- Na2MgZrSe4 in No. 10: GGA-PBEsol hole effective mass mh* harmonically averaged over directions 0.399 m₀, Voigt–Reuss–Hill shear modulus 26.32 GPa, Hill-averaged Young's modulus 65.86 GPa, ν_VRH 0.251, polycrystalline longitudinal sound velocity 4.253 km/s
- Rb2CuAgZn2Se4 in No. 12, -2.4% uniaxial strain parallel to [100]: GGA-PBEsol strain-induced change in total energy 1.338 meV atom⁻¹, tension-positive uniaxial stress -0.690 GPa
- TiCr5 in C2/m: r2SCAN-L density of states N(E) averaged over approximately EF ± 0.2 eV 0.670 states/eV per atom
- CaZn2In in No. 123: HSE bulk modulus B0 41 GPa
- CoFBr in No. 11: rVV10 (remark: without LO-TO splitting) highest optical phonon frequency at Γ 351 cm-1
- BaCaSe2 in No. 194, using the BaCaS2 cell parameters: HSE calculated Eg (direct) 3.208 eV
- PbTiF6 in No. 225: r²SCAN E_form -3.27 eV per atom
- Cs2MgI2Br2 in No. 139: LDA (remark: doubtful: it includes the strain energy of another functional's geometry) mixing energy relative to Cs2MgBr4 and Cs2MgI4 in the I4/mmm structure -26.24 meV atom⁻¹
- CdInPS in R3m, +2.4% uniaxial strain along [0001], other dimensions held: r2SCAN+D3(BJ) calculated band gap 0.98 eV
- C4F12P2 in No. 2, at p = 1.5 GPa: PBEsol+D3(BJ) calculated band gap 3.73 eV
- InSnCu4 in No. 216, using the InNbCu4 cell parameters: HISS calculated band gap 0.00 eV
- ZrTaSi in No. 69: HSE (remark: doubtful: it includes the strain energy of another functional's geometry) E_form -0.77 eV per atom
- Mo2WH3 in Cmcm: MACE-MPA-0 (machine-learned potential) volume per atom 8.8 Å³/atom
- Ag3TaTe4 in P-43m: r²SCAN hole effective mass mh* harmonically averaged over directions 0.484 m₀
- AgCuCdSiSe4 in No. 82, +2.4% uniaxial strain parallel to [110]: r²SCAN (remark: without LO-TO splitting) highest optical phonon frequency at Γ 393 cm-1
- RuNi4Al5 in P4/mmm: MACE-MPA-0 (machine-learned potential) C44 108.9 GPa, ν_VRH 0.294, polycrystalline longitudinal sound velocity 6.698 km/s, transverse wave speed cT in a polycrystalline solid 3.617 km/s, ΘD (elastic) 519.4 K
- Si2SeS2 in Cc, on the lattice of Ge2SeS2: GGA-PBEsol average nearest-neighbor distance 2.193 angstrom, average distance from the Si site to the atoms in its nearest-neighbour shell 2.284 angstrom
- Mn4CN in No. 43: r²SCAN D_calc 6.587 g/cm³, average nearest-neighbor distance 1.947 angstrom, unit-cell parameter a 8.947 angstrom, unit cell dimension b 9.637 angstrom, c-axis lattice parameter 5.749 angstrom, mean N–neighbor distance (6 nearest neighbors) 1.958 angstrom
- Cu3In in No. 139, using the Cu3Al cell parameters: GGA-PBEsol (remark: without LO-TO splitting) highest optical phonon frequency at Γ 278 cm-1
- Ba2Au in No. 12: PET-MAD-S 1.6 (machine-learned potential) ω_max(Γ) of the simulation cell 102.4 cm-1
- As2S2Se in No. 166: HSE06+D3 D_calc 4.603 g/cm³, average nearest-neighbor distance 2.533 angstrom, unit-cell parameter a 3.635 angstrom, c-axis lattice parameter 27.71 angstrom, mean distance d_avg of the 6 nearest atoms from the As site 2.617 angstrom
- K2PdS2 in Cmc21: revPBE0 Voigt–Reuss–Hill shear modulus 13.56 GPa, Hill-averaged Young's modulus 35.73 GPa, ω_max(Γ) of the simulation cell 330.4 cm-1, ν_VRH 0.317, polycrystalline longitudinal sound velocity 3.984 km/s, transverse wave speed cT in a polycrystalline solid 2.061 km/s
- Rb2KAlF6 in No. 164: r²SCAN (remark: without LO-TO splitting) highest optical phonon frequency at Γ 593 cm-1
- Ti2RhPtIn2 in P-6m2: MS-PBEl density of states N(E) averaged over approximately EF ± 0.2 eV 0.582 states/eV per atom